Computed values

| formula | system | functional | remark | product complex (PC) electronic energy relative to infinitely separated reactants [kJ/mol] |
|---|---|---|---|---|
| Mo–N bond scission in MoO$_{2}$(OH)-NHMoO$_{2}$OH (oxidized Mo nitride surface cluster) by aqueous H$_{2}$O$_{2}$ with retention of the O–O bond | extra explicit waters: 3, etchant: 1 M, path: new group binds to the metal first | ωB97M-V/SMD//B3LYP-D4 | this method missed its lab check; includes the metal's uptake of water; the metal may hold too few waters; forms with a further bridge, which can be much lower, were left out | -176.4 |
| the aqueous cleavage of the Si-N bond of Si(NHSiH3)3-NH2 (a cluster model of silicon nitride) by H3PO4 with H3O⁺ | 3 further explicit waters, etchant at 1 mol/L, its parts already together, associative path | ωB97M-V/SMD//B3LYP-D4 | this method missed its lab check | -164.1 |
| aqueous cleavage of the Sn-O bond of Sn(OH)3-OSn(OH)2CH3 (a cluster model of a tin-oxo resist) by H2O2 (keeping its O-O bond) | extra explicit waters: 3, etchant: 1 M, path: new group binds to the metal first | ωB97M-V/SMD//B3LYP-D4 | this method missed its lab check; includes the metal's uptake of water; the metal may hold too few waters; forms with a further bridge, which can be much lower, were left out | -106.5 |
| Si-N bond cleavage in Si(NHSiH$_{3}$)F$_{2}$-NHSiH$_{3}$ (silicon nitride cluster model) by HO$_{2}$⁻ in water, O-O bond of HO$_{2}$⁻ retained | 3 additional explicit water molecules, 1 M etchant, associative mechanism | ωB97M-V/SMD//B3LYP-D4 | this method missed its lab check | -129.3 |